Simulation summary

Crystal, Space group, System, Theory, Average electron effective mass [m0]
ScLaO₃, I4/mcm, -, r2SCAN meta-GGA, 0.81
NbS₂Cl₂, C2/m, -2.4% uniaxial strain along [100], GLLB-SC, 2.37